| crystal | space group | theory | min[E_CB2(k) − E_CB1(k)] for k near the CBM (HSE06, up to 5 eV) [eV] |
|---|---|---|---|
| monoclinic Al7N8Sc | Cm, #8 | HSE06 | 0.51 |
| orthorhombic Al2Ge2O7 | Fdd2, #43 | HSE06 | 1.88 |
| cristobalite-type AsBO4 | - | HSE06 | 2.88 |
| monoclinic BeO9Si4 | Cc, #9 | HSE06 | 1.58 |
| smithsonite (ZnCO3) | R-3c | HSE06 | 0.13 |
| tetragonal GaO6SnTa | P42nm, #102 | HSE06 | 1.02 |
| triclinic Al5Ga2IrO12 | P-1, #2 | HSE06 | 0.49 |
| triclinic GeH8O16Si3Sr4 | P1, #1 | HSE06 | 1.91 |